DFT (r2SCAN) run on rhombohedral Au₂Ca₄Ge (R3̄m), (101̄1) facet, 4.3 Å film finished: work function Φ = 2.49 eV